DFT results

Cd2Te3Zn (#119), -3% biaxial (001) strain at constant perpendicular cell length; PW91; E(ε) − E(0): 15.84 meV per atom; mean in-plane stress σ_∥ (positive = tensile): -2.749 GPa
Sr2SnTiO6 (Fm-3m), +2.4% uniaxial strain along [110]; PET-OMAD-S+D3(BJ) (machine-learned potential); E(ε) − E(0): 5.350 meV per atom; uniaxial stress (tension positive): 5.757 GPa